Computed values

Q: What does PBEsol ΔSCF on r2SCAN+rVV10 geometries give for a surface Hf atom (bonded to 4 O, and to N of the adsorbate; 0.8 Å below the adsorbate-free surface's top heavy atom) beside intact adsorbed pyridine on bare monoclinic HfO2(001) (coverage 0.95 per nm²) (remark: its lab check passed, but had no case like this; the surface is metastable, as it has a lower form; a bond of the surface opens; less sure for a transition metal in a compound)?
A: The core-level Hf 4f7/2 binding-energy shift (relative to the substrate's own line) is 0.10 eV.